Simulation summary

At the HSE06 hybrid DFT level, the (100) surface of MnAuZn2 (I-4m2) (4.0 Å film) shows a calculated band gap Eg of 0.00 eV. At the DFT (PBEsol) level, the (110) surface of Sc3Te2Se2 (C2/m) (11.1 Å film) shows a calculated band gap Eg of 0.00 eV. At the DFT (PBEsol) level, Ta3Si4 (I4/mmm) shows a calculated band gap Eg of 0.00 eV. At the DFT-LDA level, a Mg4Bi2N(100) slab (I4/mmm) (t_film = 10.9 Å) shows a calculated band gap Eg of 0.00 eV. According to r2SCAN meta-GGA, a (100) film of YPd2Ga (about 7 Å thick, with Al for the outermost Ga) has a calculated band gap Eg of 0.00 eV. At the HSE06 hybrid DFT level, Cu2GaBS4 (Ama2) shows a calculated band gap Eg of 1.00 eV. According to HISS, an Au8Ag3(100) slab (C2/m) (t_film = 8.8 Å) has a calculated band gap Eg of 0.00 eV. According to MS-PBEl, the (100) surface of TaCoNi2 (I-4m2) (5.4 Å film) has a calculated band gap Eg of 0.00 eV. According to HSE06 hybrid DFT, an Y3PtPd2In3(10-10) slab (P-62m) (t_film = 6.6 Å) has a calculated band gap Eg of 0.00 eV. According to r2SCAN+rVV10, a K2PtSb2(100) slab (Cmcm) (t_film = 6.9 Å) (remark: doubtful: the cells may differ in a second way, such as a distortion that only some of them made, so their differences needn't come from the stated change) has a calculated band gap Eg of 0.80 eV. At the HSE06+D3(BJ) level, a two-dimensional (2D) nanosheet of Ac2SiBr2 (P-3m1) (1L) shows a calculated band gap Eg of 0.95 eV. According to HSE06 hybrid DFT, the (001) surface of CuPtBiS3 (P212121) (12.5 Å film) has a calculated band gap Eg of 1.59 eV. According to DFT (PBEsol), the (010) surface of Ag2Zn2TeO6 (C2/m) (9.2 Å film) has a calculated band gap Eg of 0.80 eV. According to HSE06 hybrid DFT, Ba2Si (Pnma) has a calculated band gap Eg of 0.34 eV. According to HSE06 hybrid DFT, a RhPt2Bi4(001) slab (C2/m) (t_film = 12.1 Å) has a calculated band gap Eg of 0.00 eV. According to HISS, the (100) surface of Au3Ag2In (Pmmn) (9.6 Å film) has a calculated band gap Eg of 0.00 eV. At the HISS level, Cu2SiSe3 (Imm2) (remark: doubtful) shows a calculated band gap Eg of 0.84 eV. According to HISS, a Mg2Cd3S3Se2(100) slab (Imm2) (t_film = 6.2 Å) has a calculated band gap Eg of 3.04 eV. At the HSE06 hybrid DFT level, ScCu4P2 (R-3m) shows a calculated band gap Eg of 0.00 eV. At the DFT-LDA level, ordered Mg0.5Cd0.5S (Cm) shows a calculated band gap Eg of 1.84 eV. At the r2SCAN+D3(BJ)-ATM level, a Hf2TiN(010) slab (Immm) (t_film = 10.2 Å) shows a calculated band gap Eg of 0.00 eV. At the HSEsol level, Rh3Co3Al2 (Pm) shows a calculated band gap Eg of 0.00 eV. According to r2SCAN meta-GGA, a KZnP(11-20) slab (P-6m2) (t_film = 8.1 Å) has a calculated band gap Eg of 1.54 eV. At the MS2 level, Cs2Sr2STe2 (C2/m) shows a calculated band gap Eg of 2.92 eV. At the HSE06 hybrid DFT level, CsTiTeSe (Cc) shows a calculated band gap Eg of 1.89 eV. At the HSE06 hybrid DFT level, In2AlP3 (Cmc21) shows a calculated band gap Eg of 2.08 eV. According to r2SCAN meta-GGA, Hg3Te2Se (Pm) has a calculated band gap Eg of 0.00 eV. At the HSE06 hybrid DFT level, the (10-10) surface of TaWN (P31m) (4.5 Å film) shows a calculated band gap Eg of 0.00 eV. At the DFT (PBEsol) level, an Y2Pt2Sn(100) slab (P4/mbm) (t_film = 11.4 Å) shows a calculated band gap Eg of 0.00 eV. At the MGGAC level, the (11-20) surface of CsScS2 (R3m) (5.7 Å film) shows a calculated band gap Eg of 2.20 eV. According to r2SCAN meta-GGA, a Na2CdSTe(11-20) slab (P3m1) (t_film = 11.4 Å) has a calculated band gap Eg of 2.14 eV. According to v2-sregTM, VRh5 (Cmmm) has a calculated band gap Eg of 0.00 eV.